{"formula": "slab model of the orthorhombic Pca21 Hf0.5Zr0.5O2 (101) surface (free-standing, 8 cation layers)", "case": "c-axis polarization, alternating hafnium and zirconium planes, HCl uptake of 1 per 37 Å² per side", "xc": "r2SCAN on r2SCAN+rVV10 geometries", "remark": "not checked against measurements; it may have no barrier to the lower form; sensitive to the arrangement of H; only metastable", "electron potential energy in vacuum outside the positive polar surface minus that outside the negative one [eV]": -1.94}